DFT results

CaCdSe₃Zn (Imm2, orthorhombic) by LDA -> calculated band gap 1.11 eV
Cd3Hg2ZnS6 (P3m1) by LDA -> volume per atom 23.4 Å³ per atom
AlCeNiSn₃ (Cmcm, orthorhombic) by LDA -> electronic DOS in a window of about ±0.4 eV centered on the Fermi energy 1.447 states/eV per atom
ordered PbS₀.₇₅Te₀.₂₅ (C2/c, monoclinic) by PBEsol -> cell length a 8.496 Å, unit-cell parameter b 17.14 Å, cell length c 7.380 Å, density 7.943 g/cm3, avg. NN distance rNN 2.943 Å, β angle of the conventional unit cell 125.0 degrees
Li₃Tl (Fm-3m, cubic) by GW (G₀W₀@PBEsol) -> electronic DOS in a window of about ±0.2 eV centered on the Fermi energy 0.381 states/eV per atom, mean magnitude of the group velocity on the Fermi surface 8.614 10⁵ m/s
CeCoGeH (P4/nmm, tetragonal), -1.6% biaxial strain in the (110) plane by r²SCAN-L (remark: doubtful: the average over energy may be far from the value at the Fermi level itself, and can even change the other way) -> electronic DOS in a window of about ±0.2 eV centered on the Fermi energy 1.085 states/eV per atom
NbZr (Pmm2, orthorhombic) by HISS -> calculated band gap 0.00 eV
Heusler Co₂MnSi, -1.6% biaxial strain in the (001) plane by SCAN -> electronic DOS in a window of about ±0.2 eV centered on the Fermi energy 0.275 states/eV per atom, mean magnitude of the group velocity on the Fermi surface 5.672 10⁵ m/s, degree of spin polarisation around EF 99.80 %, maximum local spin moment 3.097 Bohr magnetons [observed: unstrained Co2MnSi (L21, Fm-3m): ordered moment 3.6 μB (for Mn)]